Calculated properties

1. SnSiC2 in P3m1, bismuth substitutional on tin (Bi_Sn) (site 3 of 3), 16.7% Bi-doped: GGA-PBEsol net magnetic moment of the simulation cell (spin only) 0.997 μB, maximum site-projected spin moment 0.365 μB